Computed values

harmonic transition-state theory on r2SCAN+rVV10//rev-vdW-DF2 run on Al–F scission step Al(CH3CH(CH2)CH3)F(a) → Al(CH3CH(CH2)CH3)(a) + F(a) on the γ-TiAl(110) slab with Al termination (remark: the same calculation in rev-vdW-DF2 missed its lab check on barriers; the slab's lower magnetic state isn't used) finished: 200 °C forward rate constant, log10(k/s⁻¹) = 7.5, 300 °C forward rate constant, log10(k/s⁻¹) = 8.5, 400 °C forward rate constant, log10(k/s⁻¹) = 9.1, log10 of the reverse rate constant in s⁻¹ at 300 °C, per site at unit coverages = 11.4
harmonic transition-state theory on RPBE//rev-vdW-DF2 run on the reaction TaCp(CO)4* → Ta(cyclo[CCHCHCHCH])(CO)4* + H* on Si-terminated TaSi2(10-12) (remark: the surface itself rearranges; the reactant is unbound in this method, so this means little) finished: 200 °C forward rate constant, log10(k/s⁻¹) = 3.2, 300 °C forward rate constant, log10(k/s⁻¹) = 4.9, 400 °C forward rate constant, log10(k/s⁻¹) = 6.2
harmonic transition-state theory on RPBE//rev-vdW-DF2 run on surface step Al(CH3)3Cl* + CoCl* → Al(CH3)2Cl* + Co(CH3)Cl* on the Al/Co-terminated (110) face of CoAl (remark: the program warned about an electronic state; the path may rise further; only an estimate, as no saddle converged) finished: log₁₀(k1/s⁻¹), forward step, per site with θ = 1 for each adsorbed reactant, T = 200 °C = 0.8, log₁₀(k1/s⁻¹), forward step, per site with θ = 1 for each adsorbed reactant, T = 300 °C = 2.7, log₁₀(k1/s⁻¹), forward step, per site with θ = 1 for each adsorbed reactant, T = 400 °C = 4.1, log10 of the reverse rate constant in s⁻¹ at 300 °C, per site at unit coverages = 4.0
harmonic transition-state theory on optB88-vdW//rev-vdW-DF2 run on step in which adsorbed Ir(C2H5)F5 and adsorbed H react to give adsorbed IrF5 and adsorbed C2H6 on Ir(111) (remark: the same calculation in rev-vdW-DF2 missed its lab check on barriers; the saddle is only one stage's, and another may be higher; DFT didn't follow the whole path; further bonds break past the saddle) finished: log₁₀(k1/s⁻¹), forward step, per site with θ = 1 for each adsorbed reactant, T = 200 °C = 0.8, log₁₀(k1/s⁻¹), forward step, per site with θ = 1 for each adsorbed reactant, T = 300 °C = 2.9, log₁₀(k1/s⁻¹), forward step, per site with θ = 1 for each adsorbed reactant, T = 400 °C = 4.4, log10 of the reverse rate constant in s⁻¹ at 300 °C, per site at unit coverages = 1.0
harmonic transition-state theory on optB88-vdW//rev-vdW-DF2 run on the reaction CH3C(O)NC* → CH2C(O)NC* + H* on Ni(111) (remark: the same calculation in rev-vdW-DF2 missed its lab check on barriers) finished: 200 °C forward rate constant, log10(k/s⁻¹) = -2.0, 300 °C forward rate constant, log10(k/s⁻¹) = 0.4, 400 °C forward rate constant, log10(k/s⁻¹) = 2.1, log10 of the reverse rate constant in s⁻¹ at 300 °C, per site at unit coverages = 7.5
harmonic transition-state theory on RPBE//rev-vdW-DF2 run on surface reaction HCOOH_ads → HCO_ads + OH_ads over Co(0001) (remark: the barrier may be far too high, as the path may not begin at the reactant's lowest pose) finished: 200 °C forward rate constant, log10(k/s⁻¹) = 0.9, 300 °C forward rate constant, log10(k/s⁻¹) = 2.8, 400 °C forward rate constant, log10(k/s⁻¹) = 4.2, log10 of the reverse rate constant in s⁻¹ at 300 °C, per site at unit coverages = 4.4, log₁₀ of the surface reaction probability per collision from the gas phase at 300 °C = -13.4
harmonic transition-state theory on rev-vdW-DF2 run on the reaction cyclo[CH2CH2CH2CHCH]* → cyclo[CH2CH2CHCHCH]* + H* on Rh(111) (remark: this method missed its lab check on barriers) finished: 200 °C forward rate constant, log10(k/s⁻¹) = 9.8, 300 °C forward rate constant, log10(k/s⁻¹) = 10.3, 400 °C forward rate constant, log10(k/s⁻¹) = 10.7, log10 of the reverse rate constant in s⁻¹ at 300 °C, per site at unit coverages = 6.8, log₁₀ of the surface reaction probability per collision from the gas phase at 300 °C = 0.0
harmonic transition-state theory on RPBE//rev-vdW-DF2 run on the reaction NiCl* → Ni* + Cl* on Al/Ni-terminated NiAl(110) precovered with 6.4 CH per nm², 0.94 nm² cell (remark: the surface itself rearranges; the layer rearranges into a lower form than its reference; the layer has a lower arrangement that the search missed; counts from the reactant's rearranged layer) finished: 200 °C forward rate constant, log10(k/s⁻¹) = 9.3, 300 °C forward rate constant, log10(k/s⁻¹) = 9.8, 400 °C forward rate constant, log10(k/s⁻¹) = 10.2
harmonic transition-state theory on r2SCAN+rVV10//rev-vdW-DF2 run on elementary step SiH2N(CH3)2* + * → SiHN(CH3)2* + H* on Mo(110) (remark: the same calculation in rev-vdW-DF2 missed its lab check on barriers) finished: 200 °C forward rate constant, log10(k/s⁻¹) = 11.8, 300 °C forward rate constant, log10(k/s⁻¹) = 12.1, 400 °C forward rate constant, log10(k/s⁻¹) = 12.3, log10 of the reverse rate constant in s⁻¹ at 300 °C, per site at unit coverages = 6.7
harmonic transition-state theory on rev-vdW-DF2 run on surface reaction Ta(HCl)(NH)Cl* → Ta(NH)Cl* + HCl* on the N termination of ε-phase TaN(10-11) (remark: this method missed its lab check on barriers; only an estimate, as no saddle converged; a reactant or product has no intact minimum) finished: 200 °C forward rate constant, log10(k/s⁻¹) = 9.0, 300 °C forward rate constant, log10(k/s⁻¹) = 9.7, 400 °C forward rate constant, log10(k/s⁻¹) = 10.2
harmonic transition-state theory on rev-vdW-DF2 run on H atom transfer from adsorbed CH2CCH2 to the Si-terminated NiSi2(111) surface, leaving CH2CCH* (remark: this method missed its lab check on barriers) finished: 200 °C forward rate constant, log10(k/s⁻¹) = -2.0, 300 °C forward rate constant, log10(k/s⁻¹) = 0.6, 400 °C forward rate constant, log10(k/s⁻¹) = 2.5, log10 of the reverse rate constant in s⁻¹ at 300 °C, per site at unit coverages = 6.3, log₁₀ of the surface reaction probability per collision from the gas phase at 300 °C = -0.5
harmonic transition-state theory on optB88-vdW//rev-vdW-DF2 run on CCCC_ads → CCC_ads + C_ads step on Si-terminated TiSi2(111) with the C54 structure (remark: the same calculation in rev-vdW-DF2 missed its lab check on barriers; the surface itself rearranges) finished: 200 °C forward rate constant, log10(k/s⁻¹) = 1.1, 300 °C forward rate constant, log10(k/s⁻¹) = 3.2, 400 °C forward rate constant, log10(k/s⁻¹) = 4.8, log10 of the reverse rate constant in s⁻¹ at 300 °C, per site at unit coverages = -1.1
harmonic transition-state theory on rev-vdW-DF2 run on fragmentation of adsorbed SiF3CH3 into CH3 and SiF3 adspecies on Si-terminated Mo3Si(110) (remark: this method missed its lab check on barriers; DFT didn't follow the whole path) finished: 200 °C forward rate constant, log10(k/s⁻¹) = 0.5, 300 °C forward rate constant, log10(k/s⁻¹) = 2.3, 400 °C forward rate constant, log10(k/s⁻¹) = 3.5, log10 of the reverse rate constant in s⁻¹ at 300 °C, per site at unit coverages = -0.1, log₁₀ of the surface reaction probability per collision from the gas phase at 300 °C = -10.8
harmonic transition-state theory on rev-vdW-DF2 run on I atom transfer from adsorbed SiCl2I to the Si-terminated (112) surface of tetragonal MoSi2, leaving SiCl2* (remark: this method missed its lab check on barriers) finished: 200 °C forward rate constant, log10(k/s⁻¹) = 11.1, 300 °C forward rate constant, log10(k/s⁻¹) = 11.3, 400 °C forward rate constant, log10(k/s⁻¹) = 11.5, log10 of the reverse rate constant in s⁻¹ at 300 °C, per site at unit coverages = 7.8
harmonic transition-state theory on rev-vdW-DF2 run on reaction (Cp)* → cyclo[CCHCHCHCH]* + H* on Ni/Si-terminated NiSi(111) precovered with 13.0 Si per nm², 1.16 nm² surface supercell (remark: this method missed its lab check on clean surfaces' barriers) finished: 200 °C forward rate constant, log10(k/s⁻¹) = 2.0, 300 °C forward rate constant, log10(k/s⁻¹) = 4.3, 400 °C forward rate constant, log10(k/s⁻¹) = 6.0, log10 of the reverse rate constant in s⁻¹ at 300 °C, per site at unit coverages = 1.4
harmonic transition-state theory on rev-vdW-DF2 run on fragmentation of adsorbed CH3NH2 into CH3 and NH2 adspecies on Al-terminated Al3Ti(110) (remark: this method missed its lab check on barriers) finished: 200 °C forward rate constant, log10(k/s⁻¹) = -5.0, 300 °C forward rate constant, log10(k/s⁻¹) = -1.7, 400 °C forward rate constant, log10(k/s⁻¹) = 0.7, log10 of the reverse rate constant in s⁻¹ at 300 °C, per site at unit coverages = -8.1, log₁₀ of the surface reaction probability per collision from the gas phase at 300 °C = -9.6